Simulation summary

With PBEsol+DMFT, we obtain for the (10-10) surface of Fe2Co2PtNi in P-3m1 (10.5 Å film) a long-time d-shell moment in the paramagnet (maximum over sites) of 2.766 Bohr magnetons and a largest equal-time local magnetic moment of any d shell of 2.913 Bohr magnetons.